DFT results

[AM05] wurtzite zinc telluride(112̄0) slab, 6.4-Å-thick slab: ionization potential (IP) = 5.36 eV; vs observed: ZnTe (phase not stated): ionisation energy = 5.76 eV (photothreshold)
[DFT-r2SCAN] Nb3AlC2 (space group P63/mmc): density of states within about 0.4 eV of the Fermi energy = 0.264 states/eV per atom
[DFT-PBEsol] hexagonal NbTiN₂(112̄0) slab (space group P6̄m2, hexagonal), 8.8-Å-thick slab (remark: doubtful: it includes the strain energy of another functional's geometry): E_surf = 2.97 J m⁻²
[AM05] cubic NiSi₂ (nickel disilicide) (space group Fm3̄m, cubic), Si_Ni⁰, Ni-rich environment, 24 atoms per supercell (remark: doubtful: it includes the strain energy of another functional's geometry): defect formation enthalpy ΔHf = 3.61 eV
[RPBE] rhombohedral Mg₅Ge (space group R32, rhombohedral) (remark: doubtful): density of states within about 0.4 eV of the Fermi energy = 0.457 states/eV per atom
[DFT (LDA)] trigonal ordered Si₀.₅Ge₀.₃₇₅Sn₀.₁₂₅ (space group P3m1, trigonal), V_Ge⁰ (next to 4 Si), supercell size: 32 atoms: density of states within about 0.4 eV of the Fermi energy = 0.197 states/eV per atom
[DFT-PBEsol] orthorhombic Zn₃CdMgSe₅ (space group Imm2, orthorhombic): reciprocal of the direction-averaged inverse hole effective mass = 0.289 m_e, Voigt–Reuss–Hill shear modulus = 21.56 GPa, E_Hill = 57.61 GPa, ν (Hill average) = 0.336, vL (polycrystal) = 4.184 km/s
[DFT (LDA)] diamond cubic Si (space group Fd-3m): frequency of the highest optical mode at Γ in the computed cell = 520.0 1/cm